First-principles data

* aqueous cleavage of the Si-B bond of SiH2(OH)-BH3⁻ (a cluster model of boron-doped silicon) by F⁻, direct mechanism with no adduct intermediate, 3 additional explicit waters, etchant concentration 1 mol/L: B3LYP-D4/C-PCM (remark: this method missed its lab check; continuum solvation is poor at so high a charge) G(top) − G(bottom) at 25 °C for the two points that set the ωB97M-V barrier 144.1 kJ mol⁻¹
* the aqueous cleavage of the Si-Ge bond of Si(GeH3)(OH)2-GeH3 (a cluster model of SiGe) by water (helped by ethylenediamine), 3 further explicit waters, etchant at 1 mol/L, associative path: B3LYP-D4/C-PCM (remark: this method missed its lab check; ωB97M-V's barriers for Ge and SiGe are far above those from measured etch rates) G(top) − G(bottom) at 25 °C for the two points that set the ωB97M-V barrier 42.9 kJ mol⁻¹
* aqueous cleavage of the Si-O bond of Si(CH3)3-OSiH3 (a cluster model of a low-k organosilicate) by HF with acetic acid, 3 extra explicit H2O, [preassociated etchant] = 1 M, direct route, no adduct: B3LYP-D4/C-PCM (remark: this method missed its lab check) G(top) − G(bottom) at 25 °C for the two points that set the ωB97M-V barrier 101.0 kJ mol⁻¹
* aqueous cleavage of the Si-N bond of Si(OH)3-N(SiH3)2 (a cluster model of silicon nitride) by NH2OH (by its O), with 3 extra explicit water molecules and 1 M etchant, via an associative route: B3LYP-D4/C-PCM (remark: this method missed its lab check; ωB97M-V's Si-N barriers are far below those from measured etch rates) G(top) − G(bottom) at 25 °C for the two points that set the ωB97M-V barrier 92.0 kJ mol⁻¹
* low-k OSG Si-C hydrolysis (aqueous, ethylenediamine-assisted, cluster model Si(OSiH3)3-CH3), with 3 extra explicit water molecules and 1 M etchant, via an associative route: B3LYP-D4/C-PCM (remark: this method missed its lab check) G(top) − G(bottom) at 25 °C for the two points that set the ωB97M-V barrier 171.6 kJ mol⁻¹
* Si-Si bond-breaking attack of HF2⁻(aq) on the Si(SiH3)2(OH)-SiH3 cluster model of silicon, 1 further explicit water, etchant at 1 mol/L, associative path: B3LYP-D4/C-PCM (remark: this method missed its lab check; rough, as its top isn't a saddle; with so few waters the separated reactants lie too high, so the etchant seems too reactive) G(top) − G(bottom) at 25 °C for the two points that set the ωB97M-V barrier 94.2 kJ mol⁻¹
* the aqueous cleavage of the Si-O bond of Si((CH2)3NH2)(OH)2-OSiH3 (a cluster model of a low-k film or a silane's monolayer) by F⁻, 3 further explicit waters, etchant at 1 mol/L, associative path: B3LYP-D4/C-PCM (remark: this method missed its lab check) G(top) − G(bottom) at 25 °C for the two points that set the ωB97M-V barrier 93.2 kJ mol⁻¹
* H3PO4-assisted hydrolysis of the Si–N bond in the silicon nitride cluster model Si(OH)3-NH2 in aqueous solution, with 3 extra explicit water molecules and 1 M etchant, via an associative route: B3LYP-D4/C-PCM (remark: this method missed its lab check; ωB97M-V's Si-N barriers are far below those from measured etch rates) G(top) − G(bottom) at 25 °C for the two points that set the ωB97M-V barrier 31.2 kJ mol⁻¹
* breaking of the Si–O bond in the SiO2 model compound Si(OSiH3)2F-OSiH3 by HF combined with ethanoic acid under aqueous conditions, with 3 extra water molecules treated explicitly, 1 mol L⁻¹ preassembled etchant, via an associative pathway: B3LYP-D4/C-PCM (remark: this method missed its lab check) G(top) − G(bottom) at 25 °C for the two points that set the ωB97M-V barrier 53.7 kJ mol⁻¹
* aqueous cleavage of the Sn-O bond of Sn(OH)3-OGa(OH)2(H2O) (a cluster model of an oxide of In, Ga, Zn or Sn, such as IGZO or ITO) by H3PO4, explicit solvation by 3 further H2O, 1 mol dm⁻³ etchant, mechanism in which the metal first coordinates the new ligand: B3LYP-D4/C-PCM (remark: this method missed its lab check; rough, as its top isn't a saddle; the metal has fewer neighbors than in many solids, so may react far more easily than its film; the metal may hold too few waters; ωB97M-V's barriers on metals are below measured ones; forms with a further bridge, which can be much lower, were left out) G(top) − G(bottom) at 25 °C for the two points that set the ωB97M-V barrier 43.4 kJ mol⁻¹
* wet-etch step in which aqueous HF2⁻ cleaves the SiC or SiCO model cluster Si(OH)3-CH2CH2SiH3 at the Si-C bond, direct mechanism with no adduct intermediate, 3 additional explicit waters, etchant concentration 1 mol/L: B3LYP-D4/C-PCM (remark: this method missed its lab check) G(top) − G(bottom) at 25 °C for the two points that set the ωB97M-V barrier 184.8 kJ mol⁻¹
* reaction of HF with Si(OSiH3)F2–OSiH3 (model compound for SiO2) that cleaves the Si–O linkage in aqueous solution, no further explicit waters, etchant at 1 mol/L, associative path: B3LYP-D4/C-PCM (remark: this method missed its lab check) G(top) − G(bottom) at 25 °C for the two points that set the ωB97M-V barrier 118.0 kJ mol⁻¹
* reaction of HF with Si(OSiH3)2F–OSiH3 (model compound for SiO2) that cleaves the Si–O linkage in aqueous solution, with 3 extra explicit water molecules and 1 M etchant, via an associative route: B3LYP-D4/C-PCM (remark: this method missed its lab check) G(top) − G(bottom) at 25 °C for the two points that set the ωB97M-V barrier 61.2 kJ mol⁻¹
* wet-etch step in which aqueous OH⁻ cleaves the SiC or SiCO model cluster Si(CH2SiH3)(OH)2-CH2SiH3 at the Si-C bond, with 3 extra explicit water molecules and 1 M etchant, via an associative route: B3LYP-D4/C-PCM (remark: this method missed its lab check) G(top) − G(bottom) at 25 °C for the two points that set the ωB97M-V barrier 135.4 kJ mol⁻¹
* Si-Si bond oxidation by H2O2 in water (silicon cluster model Si(OH)3-SiH3), 3 additional explicit water molecules, 1 M etchant, stepwise oxidation: B3LYP-D4/C-PCM (remark: this method missed its lab check) G(top) − G(bottom) at 25 °C for the two points that set the ωB97M-V barrier 88.2 kJ mol⁻¹
* aqueous cleavage of the Si-O bond of Si((CH2)3NH2)(OH)2-OSiH3 (a cluster model of a low-k film or a silane's monolayer) by HF, with 3 extra explicit water molecules and 1 M etchant, via an associative route: B3LYP-D4/C-PCM (remark: this method missed its lab check) G(top) − G(bottom) at 25 °C for the two points that set the ωB97M-V barrier 68.4 kJ mol⁻¹
* attack by the O atom of aqueous NH2OH on SiO2 (modeled by the Si(OSiH3)3-OH cluster) with rupture of the Si–O bond, with 3 extra explicit water molecules and 1 M etchant, via an associative route: B3LYP-D4/C-PCM (remark: this method missed its lab check) G(top) − G(bottom) at 25 °C for the two points that set the ωB97M-V barrier 81.7 kJ mol⁻¹
* aqueous cleavage of the Si-Sb bond of SiH2(OH)-SbH2 (a cluster model of antimony-doped silicon) by OH⁻, with 3 extra explicit water molecules and 1 M etchant, via an associative route: B3LYP-D4/C-PCM (remark: this method missed its lab check) G(top) − G(bottom) at 25 °C for the two points that set the ωB97M-V barrier 61.6 kJ mol⁻¹
* aqueous cleavage of the Si-O bond of Si(OH)2F-OSiH3 (a cluster model of SiO2) by water (helped by acetic acid), with 3 extra explicit water molecules and 1 M etchant, via an associative route: B3LYP-D4/C-PCM (remark: this method missed its lab check) G(top) − G(bottom) at 25 °C for the two points that set the ωB97M-V barrier 57.0 kJ mol⁻¹
* aqueous cleavage of the Si-N bond of Si(NHSiH3)2F-NHSiH3 (a cluster model of silicon nitride) by H2O2 (keeping its O-O bond), with 3 extra explicit water molecules and 1 M etchant, via an associative route: B3LYP-D4/C-PCM (remark: this method missed its lab check; ωB97M-V's Si-N barriers are far below those from measured etch rates) G(top) − G(bottom) at 25 °C for the two points that set the ωB97M-V barrier 74.6 kJ mol⁻¹
* water-induced splitting of the Si–N linkage of Si(NHSiH3)F2-NHSiH3 (a molecular model of silicon nitride) in aqueous media, extra explicit H2O: 3, medium: pure water, mechanism: associative: B3LYP-D4/C-PCM (remark: this method missed its lab check; ωB97M-V's Si-N barriers are far below those from measured etch rates) G(top) − G(bottom) at 25 °C for the two points that set the ωB97M-V barrier 36.0 kJ mol⁻¹
* Si(OSiH3)2(OCH3)–OSiH3 + H3O⁺(aq) (Si–O acid hydrolysis, SiO2 cluster model), with 3 extra explicit water molecules and 1 M etchant, via an associative route: B3LYP-D4/C-PCM (remark: this method missed its lab check; probably too high, as the hydronium must stay beside the bond) G(top) − G(bottom) at 25 °C for the two points that set the ωB97M-V barrier 95.5 kJ mol⁻¹
* cleavage of the Si-O bond in the HSQ model cluster SiH(OSiH3)2-OSiH3 by aqueous F⁻, with 3 extra explicit water molecules and 1 M etchant, via an associative route: B3LYP-D4/C-PCM (remark: this method missed its lab check) G(top) − G(bottom) at 25 °C for the two points that set the ωB97M-V barrier 82.9 kJ mol⁻¹
* Si(OSiH3)2Cl–OSiH3 + H3O⁺(aq) (Si–O acid hydrolysis, SiO2 cluster model), with 3 extra explicit water molecules and 1 M etchant, via an associative route: B3LYP-D4/C-PCM (remark: this method missed its lab check; a lower path may exist; probably too high, as the hydronium must stay beside the bond) G(top) − G(bottom) at 25 °C for the two points that set the ωB97M-V barrier 126.6 kJ mol⁻¹